Calculated properties

When half-Heusler LiMgP in F-43m is calculated with r2SCAN, the static k value is 10.7.
We ran r2SCAN+rVV10 on BaB₂Se₆ in Cmce and found that its static k value is 13.2.
When zirconium trichloride in P6̄2m is calculated with r2SCAN+D4, the static k value is 10.2.
We ran r2SCAN+rVV10 on Na2ZrBr6 in P-31m and found that its static k value is 5.8.
When YPTe in Pnma is calculated with r2SCAN, the static k value is 21.7.
We ran r2SCAN+rVV10 on MgBe₂Br₆ in C2/m and found that its static k value is 6.0.
We ran r2SCAN on ErScO₃ in R3̄ and found that its static k value is 16.6.
We ran r2SCAN+rVV10 on TlAgSe in Pnma and found that its static k value is 38.8.
When ScI₃Cl₂ in C2/m is calculated with r2SCAN+rVV10, the static k value is 5.7.
When NbP₃O₁₀ in P1 is calculated with r2SCAN, the static k value is 5.2.
We ran r2SCAN on Sr₆CaH₁₂Br₂ in P6̄ and found that its static k value is 12.0.
When Rb₂CdF₄ in I4/mmm is calculated with r2SCAN, the static k value is 10.6.